DFT results

[DD-RSH-CAM with spin-orbit coupling] InK₂NaSb₂ (space group Cmce): theoretical band gap = 1.36 eV
[HSE06 with spin-orbit coupling] BiGa₂Sb (space group I4̄2d): theoretical band gap = 0.00 eV
[HSE06] Ag₆As₂Ba (space group P4/mmm): theoretical band gap = 0.00 eV
[G0W0 with spin-orbit coupling] ordered In₀.₂₅Al₀.₇₅Sb (space group P4̄3m): theoretical band gap = 1.46 eV